Computed values

1. InGa5Al2Se8 [P3m1], +3% biaxial strain in the (0001) plane: PBE+D3(BJ) V/N 26.2 Å³/atom
2. Sr3Hf2NbO9 [P4/mmm]: MACE-MPA-0 (machine-learned potential) V/N 14.0 Å³/atom